Computed values

CaHfV2O8 in I-4m2, neutral V vacancy (site 1 of 2), 36-atom cell
functional: hybrid DFT (HSE06)
remark: doubtful
calculated widest gap near the Fermi level: 1.145 eV

Ba2HfSe4 in P21/m
functional: hybrid DFT (HSE06)
calculated widest gap near the Fermi level: 2.966 eV
calculated gap between filled and empty levels: 2.966 eV

monoclinic Cd1 Mg1 S3 Zn1 in Cm
functional: hybrid DFT (HSE06)
calculated widest gap near the Fermi level: 3.142 eV
calculated gap between filled and empty levels: 3.142 eV

cubic Au3 Na1 Te4 Zr1 in P-43m, neutral Zr-on-Na antisite defect (Zr_Na), periodic cell with 36 atoms
functional: AM05
remark: doubtful: the moment doesn't fit the electron count, so bands are partly filled on this k-mesh
calculated widest gap near the Fermi level: 0.565 eV
calculated gap between filled and empty levels: 0.000 eV